compound; space group; functional; remark; formation energy from the elements [eV atom⁻¹]; experiment
tetragonal Ca1 Ir1 O4 Sr1; I4mm; RPBE; doubtful: it includes the strain energy of another functional's geometry; -1.75; -
trigonal C3 Si2 Sn3; P3m1; rev-vdW-DF2; -; 0.35; -
tetragonal Ba1 O6 Pb1 Zr2; I-42m; DFT-PBE; doubtful: it includes the strain energy of another functional's geometry; -2.87; -
CsCl-type CsBr; Pm-3m; PBE+D4+SOC; doubtful: it includes the strain energy of another functional's geometry; -1.94; formation enthalpy = -405.4 kJ/mol (cubic, 298 K)
monoclinic Mo1 Sn1 Te8 Zr2; P2/m; DFT-r2SCAN; doubtful: it includes the strain energy of another functional's geometry; -0.56; -
NbFeP; F-43m; DFT-r2SCAN; -; -0.64; -
TlNaTiF6; F-43m; DFT-PBEsol; doubtful: it includes the strain energy of another functional's geometry; -2.97; -
tetragonal Hg2 O4 W1; I4/mmm; DFT-PBEsol; doubtful: it includes the strain energy of another functional's geometry; -1.10; Hg2 O4 W1 (phase not stated): formation enthalpy = -958 kJ/mol, or -1.42 eV/atom (298 K)
rhombohedral Al1 As4 Ga4 P1; R3m; optB88-vdW; doubtful: it includes the strain energy of another functional's geometry; -0.40; -
rhombohedral Sn1 Te2 Zn1; R-3m; RPBE; -; -0.24; -
CdMg3S4; Amm2; PW91; -; -1.26; -
tetragonal Co1 Fe2 Ni1; P4/mmm; PET-OMat-S (machine-learned potential); -; 0.01; -